Relaxed structures from a DFT study of a Si vacancy near the interface of Si2N2O on Si(001)

They can include metastable forms and reference structures, such as a clean host or a free molecule. Learned potentials proposed many of the starting structures, and made any amorphous part.

A periodic cell (H8N50O25Si160, charge -3, net moment 1 μB), relaxed in r2SCAN:
243
Lattice="11.5491 0 0 0 11.5491 0 -0.0578 0.2343 28.0609" pbc="T T T"
O 7.363 7.588 0.139
N 11.308 0.242 0.176
N 3.479 3.17 0.19
O 6.119 3.016 0.448
Si 6.518 11.517 0.673
Si 9.526 3.963 0.799
Si 1.386 0.339 0.86
Si 5.888 7.622 0.931
Si 1.386 7.776 0.935
Si 9.688 0.14 0.988
Si 2.263 4.021 0.978
Si 10.508 7.843 1.015
Si 5.871 2.021 1.762
Si 1.915 9.839 2.029
Si 5.782 5.647 2.12
Si 9.677 5.929 2.137
Si 5.957 9.683 2.082
Si 9.563 2.102 2.273
Si 1.721 2.164 2.305
Si 2.045 5.956 2.297
Si 9.764 9.719 2.253
Si 3.902 2.096 3.269
Si 3.922 9.831 3.362
Si 7.579 2.12 3.469
Si 7.683 5.978 3.465
Si 0.042 5.81 3.561
Si 3.991 6.011 3.572
Si 7.786 9.693 3.557
Si 0.116 9.791 3.603
Si 11.442 2.081 3.697
Si 3.905 0.208 4.746
Si 7.697 0.154 4.828
Si 3.885 3.98 4.775
Si 7.711 4.037 4.838
Si 0.047 7.801 4.894
Si 7.753 7.809 4.944
Si 3.912 7.942 4.864
Si 0.006 0.133 4.984
Si 11.53 3.987 5.015
Si 5.779 0.138 6.199
Si 2.003 0.164 6.214
Si 1.994 3.957 6.215
Si 5.778 3.998 6.192
Si 1.986 7.847 6.242
Si 9.593 0.127 6.271
Si 9.577 3.991 6.287
Si 9.674 7.829 6.292
Si 5.802 7.868 6.274
Si 1.965 2.063 7.607
Si 5.791 2.075 7.567
Si 9.614 2.057 7.629
Si 1.975 5.882 7.574
Si 5.763 5.894 7.597
Si 1.956 9.782 7.593
Si 5.788 9.795 7.62
Si 9.621 9.762 7.647
Si 9.621 5.894 7.651
Si 0.042 5.852 8.947
Si 0.018 2.053 8.96
Si 3.881 2.068 8.966
Si 7.685 2.053 8.981
Si 3.852 5.861 8.985
Si 7.678 5.876 8.99
Si 0.031 9.774 8.974
Si 3.864 9.769 8.989
Si 7.691 9.772 9.011
Si 0.02 0.151 10.345
Si 3.862 0.169 10.345
Si 0.031 7.787 10.277
Si 3.848 7.8 10.302
Si 7.667 7.809 10.323
Si 7.685 0.16 10.379
Si 0.021 3.95 10.37
Si 3.84 3.946 10.394
Si 7.684 3.946 10.387
Si 9.639 7.767 11.604
Si 9.639 0.141 11.7
Si 1.941 0.201 11.712
Si 5.754 0.157 11.748
Si 9.635 3.923 11.735
Si 1.934 7.797 11.666
Si 5.742 7.756 11.68
Si 1.916 3.929 11.79
Si 5.756 3.909 11.768
Si 9.635 9.686 12.928
Si 1.919 9.771 12.943
Si 9.594 5.889 13.033
Si 5.707 9.701 12.969
Si 5.761 5.843 13.095
Si 1.94 5.902 13.091
Si 1.907 2.028 13.249
Si 5.735 2.033 13.236
Si 9.671 2.01 13.157
Si 7.675 9.555 14.196
Si 3.787 9.707 14.337
Si 0.007 9.834 14.271
Si 11.51 6 14.377
Si 7.746 1.952 14.518
Si 3.863 5.82 14.5
Si 7.692 5.793 14.455
Si -0.022 2.049 14.685
Si 3.802 1.998 14.707
Si 7.655 11.381 15.583
Si 3.785 7.812 15.727
Si 7.591 7.758 15.728
Si -0.025 8.001 15.661
Si 0.01 4.191 15.84
Si 7.821 3.9 15.895
Si 3.793 11.451 15.91
Si 11.437 11.496 15.938
Si 3.811 4.018 16.071
Si 9.55 8.218 16.907
Si 5.842 10.677 16.877
Si 1.849 7.86 17.077
Si 5.65 8.167 17.086
Si 5.888 3.664 17.213
Si 9.355 11.11 17.155
Si 9.739 4.425 17.305
Si 1.808 4.639 17.314
Si 1.818 11.092 17.259
O 9.263 1 17.99
N 1.682 6.298 18.027
N 1.891 9.433 17.997
N 9.089 9.586 18.063
N 6.059 2.174 18.255
H 10.069 3.356 18.274
O 1.524 3.489 18.481
Si 9.762 6.577 18.463
O 5.322 7.25 18.467
N 1.914 0.633 18.619
N 6.296 4.678 18.629
Si 6.131 0.467 18.711
N 8.252 7.141 19.109
Si 1.722 2.187 19.418
Si 8.82 1.434 19.474
Si 6.618 3.241 19.494
Si 5.489 5.949 19.452
Si 8.296 8.838 19.492
N 11.015 7.04 19.643
N 4.841 11.163 19.594
Si 3.305 0.308 19.716
Si 1.11 6.544 19.678
Si 1.658 9.427 19.705
N 7.472 0.449 19.863
N 8.218 2.991 19.95
H 7.912 6.66 19.939
N 3.362 2.012 19.981
N 4.087 5.102 19.996
O 6.811 9.346 19.978
O 0.088 9.627 20.088
N 2.118 7.882 20.348
O 10.095 1.135 20.427
N 2.53 10.596 20.626
Si 4.098 3.379 20.674
O 5.696 3.1 20.838
N 1.317 5.299 20.774
Si 10.833 8.369 20.75
Si 5.486 9.958 20.763
N 0.771 2.481 20.909
O 6.233 6.403 20.896
N 9.219 8.785 20.957
Si 2.977 5.44 21.24
N 4.746 8.53 21.501
Si 7.451 0.307 21.58
Si 10.815 2.045 21.565
Si 8.399 3.245 21.665
O 10.01 3.472 21.76
Si 1.295 3.889 21.782
Si 3.08 8.084 21.83
N 3.014 3.847 21.861
N 5.987 11.098 21.978
H 7.672 4.429 22.1
Si 5.899 7.342 22.224
O 11.478 8.094 22.215
Si 2.386 10.726 22.302
N 8.65 10.946 22.347
N 7.995 1.749 22.463
N 3.07 6.533 22.522
Si 8.66 9.259 22.509
N 7.235 8.285 22.848
O 1.02 11.376 22.809
O 3.574 11.642 22.816
N 2.534 9.198 22.986
Si 5.116 0.295 23.223
N 10.703 1.395 23.174
N 5.08 2.015 23.3
Si 9.092 0.704 23.398
H 5.955 2.515 23.381
N 0.729 4.278 23.404
N 5.352 6.279 23.621
Si 11.027 8.018 23.78
H 7.032 8.38 23.843
Si 0.747 1.042 23.856
N 2.102 2.102 23.869
N 9.725 9.146 23.925
Si 3.714 5.91 24.032
N 10.354 6.467 23.962
O 7.723 5.589 24.206
Si 3.779 2.544 24.255
N 3.401 4.254 24.424
Si 11.248 5.101 24.431
Si 1.788 3.629 24.641
Si 2.155 9.307 24.651
N 0.831 8.161 24.845
N 5.512 11.371 24.792
Si 9.111 5.838 24.942
H 1.723 10.643 24.933
N 8.519 11.598 24.908
Si 6.332 5.867 24.968
N 9.872 4.305 25.084
H 5.594 10.405 25.072
Si 9.208 10.072 25.29
O 0.497 0.662 25.403
N 3.175 6.749 25.439
O 3.431 9.26 25.72
N 0.631 5.527 25.847
O 6.415 7.274 25.79
N 4.033 1.954 25.867
Si 1.483 6.96 25.904
O 6.081 4.653 26.045
Si 5.403 0.975 26.061
O 8.073 9.245 26.108
N 6.835 2.004 26.151
N 1.487 3.155 26.26
O 8.871 6.719 26.285
O 10.401 10.497 26.303
Si 8.228 1.014 26.378
N 9.77 1.752 26.358
Si 9.731 3.437 26.533
Si 10.958 0.492 26.56
Si 7.694 7.782 26.656
Si 3.534 7.931 26.679
Si 2.863 2.362 27.086
Si 6.756 3.503 27.071
Si 0.794 4.4 27.238
N 1.957 7.694 27.39
O 5.448 11.634 27.429
N 8.359 3.929 27.464
O 2.32 0.888 27.653
N 10.783 4.011 27.741
H 10.049 8.203 27.659
O 4.685 8.001 27.778
N 8.131 0.308 28

A periodic cell (H8N50O25Si160, charge -3, net moment 1 μB), relaxed in r2SCAN:
243
Lattice="11.5491 0 0 0 11.5491 0 -0.0578 0.2343 28.0609" pbc="T T T"
O 7.328 7.583 0.132
N 11.301 0.158 0.191
O 5.954 2.992 0.407
Si 2.801 4.571 0.446
N 2.657 2.748 0.594
Si 6.532 11.5 0.708
Si 1.392 0.021 0.829
Si 9.551 3.986 0.827
Si 1.34 7.617 0.927
Si 5.848 7.614 0.916
Si 9.682 0.104 0.998
Si 10.479 7.81 1.017
Si 5.984 2.019 1.795
Si 2.107 1.909 2.033
Si 1.922 9.624 2.035
Si 5.721 5.623 2.091
Si 5.967 9.655 2.099
Si 9.664 2.099 2.239
Si 9.629 5.933 2.167
Si 1.95 5.775 2.251
Si 9.767 9.691 2.268
Si 4.054 2.043 3.335
Si 0.147 2.165 3.434
Si 3.934 9.775 3.365
Si 7.698 2.139 3.469
Si 3.909 5.962 3.531
Si 7.625 5.978 3.46
Si 0.003 5.828 3.571
Si 7.797 9.674 3.57
Si 0.134 9.769 3.6
Si 3.963 0.146 4.766
Si 0.126 0.215 4.839
Si 7.748 0.154 4.81
Si 3.921 3.966 4.784
Si 7.74 4.047 4.839
Si 3.916 7.881 4.85
Si 0.04 3.956 4.94
Si 0.051 7.8 4.913
Si 7.762 7.792 4.955
Si 5.84 0.114 6.202
Si 2.042 0.162 6.193
Si 9.695 0.165 6.18
Si 2.019 3.942 6.201
Si 5.811 3.979 6.194
Si 9.637 3.965 6.242
Si 2 7.833 6.24
Si 5.808 7.841 6.268
Si 9.687 7.827 6.297
Si 9.646 2.05 7.602
Si 1.988 2.054 7.597
Si 5.816 2.056 7.564
Si 1.999 5.866 7.565
Si 5.791 5.875 7.597
Si 9.666 5.872 7.624
Si 1.982 9.778 7.578
Si 5.821 9.772 7.613
Si 9.678 9.794 7.596
Si 0.04 2.046 8.949
Si 0.069 5.843 8.943
Si 7.718 2.04 8.964
Si 3.901 2.06 8.959
Si 3.875 5.85 8.978
Si 7.719 5.858 8.97
Si 0.06 9.774 8.961
Si 3.89 9.77 8.977
Si 7.741 9.78 8.976
Si 0.038 0.146 10.339
Si 3.879 0.164 10.341
Si 0.053 7.784 10.265
Si 3.868 7.797 10.288
Si 7.71 7.808 10.29
Si 7.707 0.153 10.367
Si 0.041 3.941 10.365
Si 3.858 3.938 10.389
Si 7.71 3.934 10.374
Si 9.662 7.764 11.597
Si 9.655 0.135 11.694
Si 1.956 0.198 11.709
Si 5.774 0.155 11.739
Si 9.654 3.916 11.73
Si 1.955 7.796 11.657
Si 5.774 7.758 11.651
Si 1.933 3.925 11.787
Si 5.778 3.905 11.757
Si 9.646 9.682 12.925
Si 1.928 9.769 12.942
Si 9.606 5.886 13.027
Si 5.722 9.697 12.955
Si 5.779 5.845 13.077
Si 1.95 5.901 13.085
Si 1.917 2.025 13.248
Si 5.748 2.031 13.23
Si 9.681 2.005 13.155
Si 7.682 9.554 14.193
Si 3.8 9.704 14.329
Si 0.014 9.835 14.273
Si -0.03 6.003 14.373
Si 7.753 1.951 14.518
Si 3.878 5.824 14.488
Si 7.701 5.791 14.45
Si -0.015 2.049 14.685
Si 3.813 1.997 14.704
Si 7.652 11.379 15.584
Si 3.784 7.812 15.723
Si 7.589 7.757 15.724
Si -0.03 8.002 15.664
Si 0.007 4.195 15.839
Si 7.817 3.899 15.897
Si 3.797 11.447 15.907
Si 11.434 11.498 15.943
Si 3.815 4.022 16.064
Si 9.54 8.223 16.91
Si 5.841 10.675 16.886
Si 1.846 7.863 17.077
Si 5.645 8.163 17.085
Si 5.883 3.661 17.219
Si 9.345 11.112 17.161
Si 9.732 4.429 17.306
Si 1.806 4.644 17.309
Si 1.818 11.09 17.256
O 9.237 0.995 18.005
N 1.678 6.302 18.028
N 1.887 9.434 18.001
N 9.071 9.59 18.068
N 6.041 2.171 18.264
H 10.059 3.361 18.278
O 1.522 3.488 18.471
Si 9.744 6.583 18.465
O 5.313 7.246 18.465
N 1.913 0.631 18.616
N 6.281 4.672 18.641
Si 6.115 0.465 18.726
N 8.236 7.151 19.115
Si 1.712 2.186 19.409
Si 8.797 1.429 19.49
Si 6.596 3.234 19.507
Si 5.476 5.949 19.457
Si 8.274 8.849 19.501
N 11.002 7.043 19.641
N 4.829 11.168 19.615
Si 3.292 0.312 19.727
Si 1.1 6.548 19.676
Si 1.647 9.432 19.709
N 7.446 0.453 19.888
H 7.894 6.668 19.942
N 3.346 2.016 19.988
N 8.197 2.99 19.956
N 4.078 5.1 20.008
O 6.795 9.36 20.014
O 0.075 9.631 20.09
O 10.073 1.134 20.441
N 2.103 7.887 20.353
N 2.514 10.603 20.637
Si 4.081 3.381 20.687
Si 10.816 8.372 20.747
N 1.31 5.296 20.764
Si 5.468 9.978 20.802
N 0.754 2.476 20.893
O 5.676 3.084 20.857
O 6.215 6.414 20.898
N 9.206 8.799 20.96
Si 2.962 5.442 21.247
N 4.726 8.543 21.525
Si 7.417 0.327 21.609
Si 10.799 2.055 21.566
Si 8.378 3.254 21.669
O 9.99 3.481 21.754
Si 1.284 3.878 21.765
Si 3.056 8.097 21.84
N 3.002 3.849 21.878
N 5.949 11.134 22.027
H 7.656 4.444 22.094
Si 5.882 7.346 22.229
O 11.452 8.081 22.213
Si 2.363 10.745 22.313
N 8.621 10.959 22.362
N 7.972 1.767 22.483
N 3.048 6.541 22.524
Si 8.638 9.269 22.509
O 1.004 11.418 22.806
O 3.545 11.668 22.83
N 7.216 8.291 22.851
N 2.499 9.212 22.994
N 10.682 1.416 23.181
Si 5.071 0.323 23.287
Si 9.076 0.72 23.406
N 5.043 2.042 23.438
N 0.678 4.231 23.358
H 5.917 2.547 23.502
N 5.339 6.264 23.615
Si 10.988 8.004 23.773
H 7.008 8.399 23.844
Si 0.728 1.072 23.869
N 2.08 2.13 23.945
N 9.7 9.146 23.922
Si 3.7 5.927 24.03
N 10.307 6.453 23.952
O 7.702 5.569 24.216
Si 3.724 2.583 24.373
Si 11.195 5.069 24.36
N 3.352 4.292 24.477
Si 1.721 3.703 24.693
Si 2.095 9.305 24.658
N 0.789 8.134 24.834
H 1.614 10.625 24.922
N 5.405 11.391 24.875
N 8.509 11.615 24.922
Si 9.084 5.825 24.958
Si 6.31 5.858 24.971
N 9.852 4.297 25.111
H 5.337 10.43 25.179
Si 9.18 10.07 25.286
O 0.442 0.652 25.398
N 3.174 6.812 25.399
N 0.723 5.427 25.69
O 6.389 7.267 25.786
O 3.352 9.303 25.751
Si 1.483 6.926 25.851
N 3.967 2.031 26.042
Si 5.345 1.008 26.145
O 6.077 4.648 26.061
O 8.04 9.242 26.095
N 6.809 1.999 26.189
N 1.405 3.104 26.291
O 8.847 6.717 26.292
O 10.374 10.473 26.304
Si 8.211 1.014 26.401
N 9.763 1.749 26.424
Si 10.934 0.463 26.576
Si 9.754 3.44 26.577
Si 7.664 7.782 26.651
Si 3.486 7.954 26.685
Si 2.596 2.141 27.122
Si 6.745 3.503 27.097
Si 0.854 4.464 27.242
N 1.899 7.667 27.357
O 2.229 0.586 27.529
N 8.358 3.91 27.513
O 5.409 11.656 27.504
H 10.004 8.2 27.669
N 10.821 4.085 27.759
O 4.651 8.062 27.768
N 8.125 0.274 28.009

A periodic cell (H8N50O25Si160, charge -1, net moment 1 μB), relaxed in r2SCAN:
243
Lattice="11.5491 0 0 0 11.5491 0 -0.0578 0.2343 28.0609" pbc="T T T"
O 7.342 7.593 0.138
N 11.312 0.166 0.191
O 5.97 3.022 0.43
N 2.659 2.76 0.617
Si 2.611 4.528 0.584
Si 6.547 11.504 0.702
Si 1.395 0.033 0.828
Si 9.558 3.985 0.827
Si 1.348 7.663 0.93
Si 5.864 7.653 0.912
Si 9.691 0.109 0.995
Si 10.484 7.825 1.017
Si 6.001 2.016 1.793
Si 2.115 1.896 2.07
Si 5.697 5.677 2.097
Si 1.934 9.652 2.056
Si 5.978 9.677 2.109
Si 9.672 2.1 2.241
Si 9.638 5.938 2.157
Si 1.971 5.88 2.348
Si 9.775 9.7 2.273
Si 4.076 2.041 3.343
Si 3.948 9.788 3.379
Si 7.71 2.13 3.477
Si 0.147 2.159 3.45
Si 7.635 5.954 3.453
Si 11.532 5.821 3.598
Si 3.942 5.986 3.588
Si 7.806 9.672 3.576
Si 0.137 9.773 3.61
Si 7.756 0.149 4.819
Si 3.974 0.152 4.784
Si 3.927 3.962 4.795
Si 7.745 4.034 4.846
Si 0.13 0.212 4.856
Si 0.057 7.806 4.923
Si 7.755 7.782 4.947
Si 3.923 7.912 4.887
Si 0.045 3.946 4.958
Si 5.85 0.116 6.215
Si 2.049 0.164 6.205
Si 9.698 0.162 6.191
Si 2.026 3.944 6.212
Si 5.819 3.982 6.205
Si 9.639 3.961 6.254
Si 2 7.838 6.259
Si 5.82 7.847 6.288
Si 9.682 7.813 6.297
Si 9.65 2.046 7.613
Si 1.995 2.055 7.607
Si 5.821 2.059 7.575
Si 2.006 5.866 7.578
Si 5.797 5.876 7.61
Si 9.672 5.865 7.636
Si 1.984 9.783 7.594
Si 5.829 9.779 7.631
Si 9.676 9.787 7.601
Si 0.045 2.044 8.955
Si 7.722 2.042 8.973
Si 3.907 2.064 8.968
Si 0.077 5.837 8.952
Si 3.883 5.852 8.989
Si 7.725 5.857 8.982
Si 0.059 9.769 8.969
Si 3.894 9.772 8.988
Si 7.747 9.781 8.992
Si 0.038 0.144 10.342
Si 3.884 0.169 10.35
Si 0.06 7.779 10.27
Si 3.875 7.798 10.296
Si 7.718 7.807 10.298
Si 7.714 0.157 10.377
Si 0.046 3.935 10.373
Si 3.866 3.94 10.398
Si 7.716 3.932 10.384
Si 9.669 7.763 11.602
Si 9.661 0.137 11.707
Si 1.959 0.195 11.714
Si 9.66 3.917 11.744
Si 1.961 7.796 11.663
Si 5.782 7.76 11.66
Si 5.777 0.156 11.751
Si 1.938 3.926 11.8
Si 5.784 3.907 11.771
Si 9.656 9.681 12.931
Si 1.935 9.767 12.946
Si 9.612 5.888 13.034
Si 5.731 9.697 12.962
Si 5.789 5.849 13.086
Si 1.953 5.905 13.093
Si 5.757 2.033 13.242
Si 9.688 2.005 13.169
Si 1.922 2.023 13.255
Si 7.693 9.553 14.193
Si 3.807 9.707 14.328
Si 0.023 9.841 14.277
Si -0.027 6.011 14.379
Si 7.762 1.951 14.524
Si 3.885 5.826 14.487
Si 7.709 5.792 14.455
Si 3.82 1.997 14.702
Si -0.006 2.055 14.689
Si 7.665 11.371 15.588
Si 3.79 7.814 15.724
Si 7.604 7.758 15.729
Si -0.019 8.011 15.67
Si 0.012 4.207 15.844
Si 7.828 3.9 15.906
Si 3.808 11.444 15.909
Si 11.444 11.503 15.947
Si 3.824 4.025 16.067
Si 9.55 8.228 16.92
Si 5.853 10.685 16.897
Si 1.856 7.87 17.084
Si 5.656 8.163 17.085
Si 5.894 3.675 17.233
Si 9.356 11.118 17.172
Si 9.743 4.427 17.321
Si 1.812 4.648 17.32
Si 1.829 11.095 17.264
O 9.246 1.005 18.003
N 1.692 6.307 18.027
N 1.899 9.439 18.001
N 9.086 9.594 18.071
N 6.054 2.184 18.264
H 10.082 3.353 18.281
O 1.525 3.491 18.472
Si 9.756 6.586 18.473
O 5.327 7.261 18.468
N 1.929 0.64 18.614
N 6.291 4.687 18.645
Si 6.129 0.479 18.733
N 8.248 7.155 19.118
Si 1.722 2.191 19.413
Si 8.811 1.442 19.492
Si 6.61 3.247 19.513
Si 5.487 5.963 19.464
Si 8.288 8.853 19.508
N 11.015 7.051 19.641
N 4.845 11.177 19.616
Si 3.308 0.322 19.728
Si 1.113 6.557 19.679
Si 1.659 9.44 19.712
N 7.46 0.465 19.889
H 7.906 6.673 19.946
N 3.358 2.027 19.986
N 8.213 3.003 19.958
N 4.088 5.114 20.011
O 6.808 9.367 20.008
O 0.088 9.638 20.088
O 10.087 1.141 20.44
N 2.117 7.894 20.354
N 2.528 10.611 20.633
Si 4.093 3.391 20.688
Si 10.83 8.381 20.75
N 1.321 5.305 20.767
Si 5.483 9.984 20.802
N 0.768 2.481 20.897
O 5.687 3.095 20.86
O 6.229 6.424 20.902
N 9.219 8.805 20.963
Si 2.974 5.452 21.253
N 4.739 8.55 21.526
Si 7.433 0.336 21.61
Si 10.812 2.059 21.568
Si 8.396 3.266 21.673
O 10.008 3.488 21.758
Si 1.294 3.888 21.759
Si 3.07 8.105 21.842
N 3.012 3.857 21.881
N 5.967 11.138 22.027
H 7.674 4.456 22.099
Si 5.896 7.356 22.233
O 11.468 8.092 22.215
Si 2.381 10.755 22.308
N 8.636 10.966 22.365
N 7.988 1.776 22.484
N 3.055 6.55 22.533
Si 8.65 9.277 22.511
O 1.018 11.417 22.806
O 3.562 11.68 22.824
N 7.228 8.3 22.855
N 2.517 9.224 22.995
N 10.699 1.421 23.184
Si 5.088 0.324 23.286
Si 9.09 0.728 23.406
N 5.072 2.044 23.447
N 0.695 4.24 23.366
H 5.947 2.548 23.492
N 5.349 6.275 23.624
Si 11.001 8.017 23.773
H 7.011 8.42 23.845
Si 0.742 1.069 23.867
N 2.108 2.119 23.943
N 9.711 9.154 23.926
Si 3.712 5.935 24.034
N 10.321 6.463 23.951
O 7.711 5.572 24.229
Si 3.757 2.587 24.373
Si 11.208 5.081 24.363
N 3.369 4.294 24.477
Si 1.75 3.681 24.657
Si 2.106 9.327 24.652
N 0.803 8.157 24.839
H 1.639 10.649 24.928
N 5.412 11.394 24.879
N 8.52 11.624 24.925
Si 9.097 5.839 24.96
Si 6.32 5.867 24.979
N 9.866 4.308 25.115
H 5.35 10.432 25.182
Si 9.19 10.078 25.288
O 0.461 0.675 25.407
N 3.184 6.8 25.424
N 0.7 5.472 25.717
O 6.398 7.274 25.799
O 3.361 9.309 25.751
Si 1.488 6.953 25.858
Si 5.357 1.008 26.147
N 3.986 2.045 26.052
O 6.079 4.659 26.077
O 8.053 9.254 26.105
N 6.817 2.005 26.206
N 1.434 3.127 26.278
O 8.861 6.727 26.297
O 10.388 10.482 26.304
Si 8.221 1.018 26.401
N 9.771 1.758 26.433
Si 10.942 0.471 26.572
Si 9.753 3.448 26.574
Si 7.678 7.792 26.653
Si 3.501 7.966 26.682
Si 2.614 2.157 27.116
Si 6.751 3.512 27.104
Si 0.825 4.469 27.182
N 1.922 7.664 27.378
O 2.248 0.612 27.545
N 8.365 3.92 27.521
O 5.415 11.657 27.509
H 10.025 8.206 27.665
N 10.83 4.087 27.764
O 4.656 8.067 27.777
N 8.136 0.275 28.012

A periodic cell (H8N50O25Si160, charge -1, net moment 1 μB), relaxed in r2SCAN:
243
Lattice="11.5491 0 0 0 11.5491 0 -0.0578 0.2343 28.0609" pbc="T T T"
O 7.372 7.701 0.117
N 11.297 0.22 0.215
N 2.068 4.597 0.585
Si 6.487 0.087 0.688
Si 1.376 0.105 0.864
Si 3.033 3.133 0.897
Si 9.54 4.007 0.854
Si 1.352 7.743 0.891
Si 5.909 7.723 0.912
Si 9.663 0.153 1.012
Si 10.474 7.856 0.998
O 4.654 3.162 1.289
Si 5.593 1.949 2.042
Si 1.925 5.747 1.973
Si 5.865 5.69 2.009
Si 1.902 9.692 2.082
Si 5.95 9.755 2.107
Si 9.644 5.955 2.154
Si 9.542 2.111 2.282
Si 9.739 9.716 2.262
Si 1.89 1.801 2.422
Si 3.912 5.742 3.339
Si 3.913 9.682 3.396
Si 7.541 2.127 3.494
Si 0.046 5.725 3.481
Si 7.665 5.965 3.476
Si 11.473 2.051 3.644
Si 0.088 9.735 3.621
Si 7.772 9.678 3.578
Si 3.869 1.704 3.659
Si 3.861 7.688 4.739
Si 7.677 0.129 4.848
Si 3.864 3.831 4.78
Si 7.694 4.026 4.86
Si 0.051 7.714 4.859
Si 0.006 0.097 4.972
Si -0.011 3.94 4.984
Si 7.73 7.779 4.954
Si 3.869 11.418 5.009
Si 1.979 3.887 6.22
Si 5.758 3.928 6.203
Si 1.98 7.742 6.211
Si 5.747 7.745 6.224
Si 9.591 0.089 6.268
Si 9.584 3.939 6.273
Si 9.672 7.757 6.273
Si 1.928 11.586 6.322
Si 5.813 11.563 6.295
Si 1.95 1.997 7.627
Si 5.776 2.005 7.585
Si 9.607 2.013 7.63
Si 1.964 5.807 7.581
Si 5.75 5.818 7.608
Si 9.623 5.835 7.649
Si 1.921 9.647 7.637
Si 5.78 9.652 7.642
Si 9.628 9.698 7.632
Si 0.003 2.004 8.971
Si 3.867 2.02 8.979
Si 7.679 2.002 8.983
Si 0.035 5.793 8.957
Si 3.841 5.809 8.993
Si 7.677 5.814 8.989
Si 0.005 9.684 9.005
Si 3.851 9.701 9.004
Si 7.697 9.676 9.009
Si 0.011 0.093 10.341
Si 3.853 0.118 10.348
Si 0.016 7.713 10.304
Si 3.842 7.744 10.318
Si 7.678 7.739 10.338
Si 7.677 0.094 10.36
Si 0.012 3.897 10.382
Si 3.833 3.901 10.404
Si 7.681 3.893 10.393
Si 9.634 7.711 11.631
Si 5.75 0.118 11.747
Si 1.931 0.163 11.713
Si 5.744 7.717 11.687
Si 1.93 7.758 11.678
Si 9.628 11.643 11.697
Si 1.908 3.898 11.805
Si 5.752 3.879 11.778
Si 9.628 3.888 11.75
Si 9.637 9.648 12.933
Si 1.915 9.739 12.946
Si 5.709 9.669 12.97
Si 5.762 5.813 13.107
Si 9.59 5.849 13.059
Si 1.93 5.874 13.106
Si 5.736 2.004 13.238
Si 9.665 1.972 13.161
Si 1.901 1.997 13.253
Si 7.678 9.536 14.194
Si 3.784 9.697 14.331
Si 0.008 9.825 14.276
Si 11.506 5.992 14.392
Si 7.744 1.937 14.52
Si 3.86 5.81 14.5
Si 7.689 5.772 14.469
Si -0.025 2.04 14.684
Si 3.8 1.986 14.699
Si 7.662 11.362 15.581
Si 7.6 7.747 15.733
Si 3.779 7.808 15.725
Si -0.021 8.002 15.672
Si 7.824 3.885 15.908
Si 0.005 4.193 15.854
Si 3.799 11.443 15.907
Si 11.441 11.496 15.94
Si 3.806 4.012 16.074
Si 9.553 8.225 16.915
Si 5.85 10.691 16.888
Si 1.854 7.881 17.091
Si 5.652 8.175 17.072
Si 5.886 3.684 17.22
Si 9.361 11.123 17.162
Si 9.74 4.425 17.33
Si 1.803 4.656 17.332
Si 1.825 11.117 17.268
O 9.268 1.017 17.987
N 1.691 6.317 18.037
N 1.901 9.459 17.999
N 9.098 9.599 18.058
N 6.058 2.202 18.255
H 10.091 3.358 18.292
O 1.508 3.522 18.502
Si 9.766 6.593 18.478
O 5.32 7.282 18.456
N 1.93 0.679 18.611
N 6.285 4.707 18.624
Si 6.145 0.5 18.714
N 8.261 7.168 19.12
Si 1.723 2.224 19.439
Si 5.489 5.986 19.447
Si 8.832 1.473 19.471
Si 6.617 3.272 19.495
Si 8.3 8.867 19.495
N 11.024 7.069 19.645
N 4.849 11.208 19.587
Si 3.315 0.356 19.714
Si 1.119 6.573 19.693
Si 1.669 9.466 19.709
N 7.485 0.489 19.865
N 8.222 3.032 19.94
H 7.913 6.691 19.947
N 3.363 2.058 19.996
N 4.093 5.144 20.015
O 6.815 9.39 19.965
O 0.096 9.666 20.08
O 10.111 1.192 20.425
N 2.124 7.92 20.352
N 2.535 10.649 20.625
Si 4.103 3.424 20.69
Si 10.843 8.408 20.744
O 5.699 3.131 20.843
N 1.33 5.337 20.799
Si 5.495 10.012 20.759
N 0.789 2.524 20.942
O 6.249 6.464 20.868
N 9.232 8.836 20.952
Si 2.988 5.487 21.265
N 4.744 8.588 21.482
Si 7.46 0.361 21.584
Si 10.82 2.104 21.57
Si 8.404 3.299 21.655
O 10.015 3.531 21.757
Si 1.313 3.934 21.818
Si 3.082 8.139 21.833
N 3.035 3.894 21.898
N 5.99 11.16 21.975
H 7.67 4.482 22.081
Si 5.913 7.421 22.177
O 11.49 8.13 22.208
Si 2.397 10.797 22.3
N 8.661 11.007 22.359
N 8.002 1.808 22.463
N 3.067 6.591 22.54
Si 8.68 9.319 22.502
N 7.227 8.387 22.813
O 1.038 11.456 22.818
O 3.582 11.717 22.826
N 2.545 9.268 22.981
Si 5.128 0.351 23.231
N 10.709 1.464 23.185
N 5.1 2.072 23.349
Si 9.102 0.771 23.401
H 5.968 2.589 23.386
N 0.754 4.332 23.45
N 5.377 6.358 23.553
Si 11.066 8.078 23.778
H 6.968 8.546 23.788
Si 0.748 1.112 23.87
N 2.106 2.173 23.941
N 9.752 9.198 23.916
Si 3.754 5.977 24.033
N 10.438 6.527 24.032
O 7.83 5.795 24.088
Si 3.785 2.61 24.273
N 3.429 4.322 24.477
Si 11.292 5.149 24.495
Si 2.176 9.377 24.646
Si 1.812 3.716 24.708
Si 6.419 5.994 24.838
N 0.873 8.208 24.836
N 5.531 11.415 24.799
H 1.712 10.699 24.941
N 8.565 11.676 24.928
Si 9.156 5.922 24.957
H 5.548 10.447 25.086
N 9.901 4.383 25.162
Si 9.231 10.128 25.276
O 0.49 0.734 25.422
N 3.232 6.826 25.439
O 3.465 9.348 25.7
O 6.221 4.703 25.803
O 6.422 7.346 25.754
N 4.018 1.974 25.898
N 0.745 5.536 25.903
Si 1.54 7.019 25.89
Si 5.425 1.024 26.06
O 8.084 9.31 26.078
N 6.853 2.054 26.15
O 8.856 6.763 26.31
O 10.42 10.526 26.309
Si 8.252 1.079 26.402
N 9.805 1.809 26.437
N 1.52 3.189 26.351
Si 10.966 0.516 26.586
Si 9.802 3.496 26.606
Si 7.691 7.855 26.632
Si 3.563 8.027 26.666
Si 2.736 2.127 27.038
Si 6.776 3.63 26.969
Si 0.902 4.467 27.337
N 1.977 7.794 27.36
O 5.428 11.712 27.449
N 8.391 3.95 27.517
O 2.244 0.641 27.579
H 10.008 8.226 27.649
N 10.871 4.098 27.833
O 4.7 8.097 27.777
N 8.104 0.375 28.028
